Calculated properties

We ran HSE on Sn<sub>4</sub>STe<sub>3</sub> (space group #12) (in the Pb<sub>4</sub>STe<sub>3</sub> lattice) and found that its computed band gap is 0.41 eV.
When V<sub>3</sub>Ti<sub>3</sub>C<sub>5</sub>N (space group #123) is calculated with GGA-PBEsol, the computed band gap is 0.00 eV.
When TiMoZnAl (space group Pmmm) is calculated with HSE, the computed band gap is 0.00 eV.
When YAg4Al (space group F-43m) is calculated with HSE, the computed band gap is 0.00 eV.
When Sn<sub>2</sub>SiC<sub>3</sub> (space group #44) is calculated with HSE, the computed band gap is 1.92 eV.
We ran r²SCAN on HfTiMoPt (space group I4/mmm) and found that its computed band gap is 0.00 eV.
We ran HSE on MgSc3Ag2 (space group P4/mmm) and found that its computed band gap is 0.00 eV.
When HgAt<sub>2</sub> (space group #137) is calculated with HSE06+D3, the computed band gap is 1.22 eV.
When rhombohedral MoS<sub>2</sub> ([0001] axis strained by +3%, remaining dimensions unchanged) is calculated with HSE06+D3(BJ), the computed band gap is 1.57 eV.
When Fe<sub>2</sub>CaBa<sub>3</sub>O<sub>9</sub> (space group #164) is calculated with vdW-DF-cx+U (remark: not the ground state), the computed band gap is 0.00 eV.
When AlGaZnS<sub>4</sub> (space group #82) is calculated with HSE, the computed band gap is 4.07 eV.
We ran r2SCAN-L on GaCuPd<sub>4</sub>P (space group #123) and found that its computed band gap is 0.00 eV.
When FrCs2I2Br (space group Cm, No. 8) is calculated with r2SCAN+SOC, the computed band gap is 4.01 eV.
We ran HSE on Al<sub>5</sub>W (space group #155) and found that its computed band gap is 0.00 eV.
We ran DFT-LDA on RbScTe2 (space group R-3m) and found that its computed band gap is 0.57 eV.
When AlZrSc (space group #129) is calculated with HSE, the computed band gap is 0.00 eV.